compound & symmetry & system & functional & remark & result \\
\hline
anatase (TiO$_{2}$) & - & manganese substitutional on titanium, spin magnetic moments of 3 and 4 μB in charge states 0 and -1, respectively & HISS + one-dimensional multiphonon theory with HSE06 coupling & other routes probably dominate; such values missed their lab check badly, and real capture can be far faster & direct multiphonon electron capture cross-section at 300 K, charge state 0 1.8e-20 cm² \\
cubic BAs & F-43m & hydrogen interstitial, spin magnetic moments of 0 and 1 μB in charge states +1 and 0, respectively & HISS + one-dimensional multiphonon theory with HSE06 coupling & other routes probably dominate; such values missed their lab check badly, and real capture can be far faster & hole capture cross section by direct multiphonon emission at 300 K for the defect in charge state 0 4.2e-21 cm² \\
β-Ga$_{2}$O$_{3}$ & - & oxygen interstitial neighboring the hydrogen interstitial, M$_{tot}$ = 1 μ_B at q = 0, M$_{tot}$ = 0 μ_B at q = -1, metastable state at q = 0 & r2SCAN + one-dimensional multiphonon theory with HSE06 coupling & one charge is never the lowest (negative U); the host also self-traps holes; from an extrapolated curve; near or past the s-wave limit, so it only shows fast capture; such values missed their lab check badly, and real capture can be far faster & hole capture cross section by direct multiphonon emission at 300 K for the defect in charge state -1 3e-12 cm² \\
monoclinic HfO2 & P21/c & vacancy of O next to a vacancy of O, on the O site with 4 Hf neighbours at a mean 2.20 Å and the O site with 3 Hf neighbours at a mean 2.08 Å, net spin 1 μB at charge +1 and 0 μB at charge 0 & r2SCAN + one-dimensional multiphonon theory with HSE06 coupling & other routes probably dominate; depends on where the coupling is taken; such values missed their lab check badly, and real capture can be far faster & direct multiphonon electron capture cross-section at 300 K, charge state +1 1.2e-15 cm² \\
4H-SiC & P6$_{3}$mc & silicon vacancy neighboring antisite carbon on the silicon sublattice, hk configuration on Si sites, total magnetic moment 2 μ_B for q = -2 and 1 μ_B for q = -3 & r2SCAN + one-dimensional multiphonon theory with HSE06 coupling & the spin is unsure; such values missed their lab check badly, and real capture can be far faster & direct multiphonon electron capture cross-section at 300 K, charge state -2 9.8e-21 cm² \\
HfZrO4 & Pc & Si on Hf's site next to a vacancy of O, on the O site with 2 Hf + 1 Zr neighbours at a mean 2.11 Å, net spin 0 μB at charge +2 and 1 μB at charge +1 & HSE06 + one-dimensional multiphonon theory & one charge is never the lowest (negative U); from an extrapolated curve; near or past the s-wave limit, so it only shows fast capture; such values missed their lab check badly, and real capture can be far faster & direct multiphonon electron capture cross-section at 300 K, charge state +2 4e-13 cm²; direct multiphonon electron capture cross-section at 150 K, charge state +2 7.3e-13 cm²; direct multiphonon electron capture cross-section at 450 K, charge state +2 2.8e-13 cm²; direct multiphonon rate coefficient for electron capture at T = 300 K into the defect with initial charge q = +2 3.5e-06 cm³/s; E$_{a}$ of the electron capture cross section around 300 K, defect initially in charge state +2 -0.02 eV \\
α-Al$_{2}$O$_{3}$ & - & hydrogen interstitial neighboring a magnesium substitutional on aluminum, M$_{tot}$ = 0 μ_B at q = 0, M$_{tot}$ = 1 μ_B at q = -1, metastable state at q = 0 & HISS + one-dimensional multiphonon theory with HSE06 coupling & one charge is never the lowest (negative U); one vibration describes it poorly; from an extrapolated curve; such values missed their lab check badly, and real capture can be far faster & direct multiphonon electron capture cross-section at 300 K, charge state 0 2.6e-19 cm² \\
wurtzite GaN & P6$_{3}$mc & beryllium substitutional on gallium neighboring a boron substitutional on gallium, spin magnetic moments of 1 and 0 μB in charge states 0 and -1, respectively & r2SCAN + one-dimensional multiphonon theory with HSE06 coupling & the pair isn't bound at some charges; other routes probably dominate; such values missed their lab check badly, and real capture can be far faster & direct multiphonon electron capture cross-section at 300 K, charge state 0 4e-22 cm² \\